BaIrGe(100) slab (No. 129), 6.3 Å slab | HISS+SOC | work function: 2.44 eV
PtCu₂Al(100) slab (No. 119), 7.5 Å slab | HISS (remark: doubtful: it includes the strain energy of another functional's geometry) | surface energy: 1.67 J/m2
Ta₂Nb₃Au (No. 65) | SevenNet-l3i5 (machine-learned potential) | formation energy: 0.00 eV/atom
TlO₃Cl(112̄0) slab (No. 160), 6.0 Å slab | hybrid DFT (HSE06) | theoretical band gap: 5.75 eV
NiFe, (110) thin film, around 10 Å thick, {110} surface in the parent cubic setting, substitutional Co on the outermost Fe sites | DFT (r2SCAN) | net magnetic moment: 1.72 μB/atom
LiInSi₂O₆ clinopyroxene(001) slab, 7.6 Å slab | HSE12 | theoretical smallest direct gap: 3.827 eV
Cu₂HgSiSSe₃(010) slab (No. 8), 8.0 Å slab | DFT-PBEsol | surface energy: 0.46 J/m2
Fe3Pt (I4/mmm), (100) surface, 5.5 Å film | DFT-PBEsol | surface energy: 2.55 J/m2
Ti₈SiGeC₄S₂ (No. 44) | SevenNet-l3i5 (machine-learned potential) | bulk modulus: 155 GPa
Y₈GeAs₄S₃ (No. 166), neutral vacant arsenic site (site 1 of 2), 32-atom supercell, referenced to the pure elements | hybrid DFT (HSE06) (remark: doubtful: it includes the strain energy of another functional's geometry) | formation energy: 4.05 eV
Y4Hf2ZrO12 (P1) | r2SCAN+rVV10 (remark: doubtful) | mean electron effective mass: 1.90 m_e
ordered In₀.₄Al₀.₆N(100) slab (No. 5), 14.6 Å slab | hybrid DFT (HSE06) | theoretical smallest direct gap: 1.755 eV
AlB7P6As2 (P3m1), neutral B-on-P antisite (site 1 of 6), 48-atom cell | DFT (r2SCAN) | density of states within about 0.4 eV of the Fermi level: 0.067 states/eV per atom
HfCo₆Zn₅, (010) thin film, around 12 Å thick, {110} surface in the parent cubic setting, substitutional Hg on the outermost Zn sites | N12 | work function: 4.31 eV
PtTe (R-3m), Ge substituting for Pt, 1 in 14 | mBEEF (remark: doubtful: it includes the strain energy of another functional's geometry) | substitution energy: 1.37 eV
VNi(101) slab (No. 129), 10.3 Å slab | DFT (LDA) | work function: 4.98 eV
Pd₃Ag₂Sn(001) slab (No. 10), 20.8 Å slab | DFT (r2SCAN) | work function: 4.70 eV
Cs₂MoOBr₅(100) slab (No. 107), 7.5 Å slab | DFT (r2SCAN) | ionization energy: 6.03 eV
LuFe2Si2 (I4/mmm) | hybrid DFT (HSE06) | theoretical band gap: 0.00 eV
Cr₂Pd₅Pt (No. 139) | DFT-PBEsol (remark: not the ground state) | density: 12.23 g/cm³ | mean distance to the nearest neighbour: 2.712 Å | lattice constant a: 5.423 Å | lattice constant c: 7.676 Å | mean distance from Pt to its 12 nearest neighbours: 2.712 Å | mean distance from Pd to its 12 nearest neighbours: 2.712 Å
Sc4RhPd2Ga (R-3m) | DFT (r2SCAN) | density of states within about 0.2 eV of the Fermi level: 0.480 states/eV per atom
RuPd₂O₆ (No. 162) | r2SCAN+rVV10 | volume: 11.3 Å³/atom
Ti₄CO₅ (No. 12) | hybrid DFT (HSE06) | density of states within about 0.2 eV of the Fermi level: 0.209 states/eV per atom
Zr₈Sn, (110) thin film, around 14 Å thick, {100} surface in the parent cubic setting, substitutional Ti on the outermost Zr sites | hybrid DFT (HSE06) (remark: doubtful) | work function: 3.54 eV